First-principles data

crystal; symmetry; functional; result
MgHgIn2F10; P-1; DFT (PBEsol); "crystal density 5.265 g cm⁻³; average nearest-neighbor distance 2.028 Å; a-axis length 5.149 Å; unit cell dimension b 5.767 Å; c-axis length 7.761 Å; ⟨d⟩ from the Mg site to its 6 NNs 2.006 Å"
hexagonal VHfP; #189; DFT (PBEsol); "crystal density 9.862 g cm⁻³; average nearest-neighbor distance 2.508 Å; a-axis length 6.635 Å; c-axis length 3.451 Å; ⟨d⟩ from the Hf site to its 11 NNs 2.793 Å"